First-principles data

formula & space group & method & atomic volume [Å3/atom] \\
\hline
WMo$_{2}$ & P4/nmm, No. 129 & PET-MAD-S 1.6 (machine-learned potential) & 15.9 \\